First-principles data

| compound | space group | functional | result |
|---|---|---|---|
| Mn$_3$CrO$_8$ | P6$_3$mc, #186 | r2SCAN+U | total magnetic moment per atom 0.9 μB per atom |
| SnGe(PO$_4$)$_2$ | C2/m, #12 | r2SCAN shifted to the HSE06 gap | direct absorption onset at α = 1 μm⁻¹ 5.54 eV; computed energy difference ΔE (absorption onset minus band gap) 0.25 eV; direct absorption onset at α = 10 μm⁻¹ 5.62 eV; optical absorption coefficient for vertical transitions at a wavelength of 589 nm 0.00 per μm; ideal solar cell efficiency for a 0.5 μm thick absorber with direct absorption only 0.0 % |